Q: What does PW91 give for Pt4GeSi3 in Pm (+0.5% biaxial strain in the (010) plane)?
A: The calculated E_gap is 0.00 eV.